First-principles data

crystal	symmetry	system	functional	remark	result
Ga5N3P2	R3m	neutral P-on-Ga antisite defect (P_Ga) (site 3 of 5), 30-atom supercell	DFT (r2SCAN)	-	density of states within about 0.4 eV of the Fermi level 0.037 states/eV per atom
Au3Bi5Sb	P31m	(10-10)-oriented surface, t_film = 5.9 Å	vdW-DF-cx	doubtful	work function 4.03 eV